Simulation summary

r2SCAN run on Be4Sn4P4Bi3Sb (space group P1, triclinic) finished: ΔH_mix relative to BeSnPBi (Cc) and BeSnPSb (Cc) = 1.131 meV atom⁻¹